Simulation summary

With DFT-HSE06, we obtain for a Ga vacancy with added H near the interface of amorphous SiO2 on amorphous InGaZnO4 (model 2) (2.4 angstroms inside the InGaZnO₄ (amorphous) from interface 1) (remark: one site in one model; this method missed its lab check) a 17O isotropic hyperfine interaction at the main spin-bearing atom, charge state +2 of -42.2 MHz.
Calculations on CHCHCCHCH* → CHCHC* + C₂H₂* on Si-terminated PtSi(011) (lattice parameters b < a < c) with harmonic transition-state theory on RPBE//rev-vdW-DF2 yield a log10 of the forward rate constant in s⁻¹ at 200 °C of -14.9, a log10 of the forward rate constant in s⁻¹ at 300 °C of -9.9 and a log10 of the forward rate constant in s⁻¹ at 400 °C of -6.3.
Calculations on an O atom (bonded to 1 In, 1 Ga and 1 Zn; 3.58 Å from the defect) at an O vacancy holding one H (charge -1; as H on metal; the missing O was bonded to 2 In, 1 Ga and 1 Zn; nearest metals Ga at 1.8 Å, In at 1.9 Å, Zn at 2.6 Å, In at 3.0 Å and Ga at 3.6 Å) in a-In–Ga–Zn–O with cation ratio In:Ga:Zn = 1:3:2 with HSE06 on r2SCAN geometries (remark: such values missed their lab check; a learned potential made the glass; it may ionize in a larger cell; metals trap two of the electrons, and in HSE06 such forms are almost never as stable as charge +1) yield a ¹⁷O quadrupolar coupling constant C_Q of 5.54 MHz.
Calculations on the reaction RhOCl(g) + e⁻ → RhO⁺(g) + Cl⁻(g) + e⁻ with ωB97M-V//ωB97X-D3(BJ) (remark: not checked against measurements) yield a 0 K thermochemical threshold energy of 8.23 eV.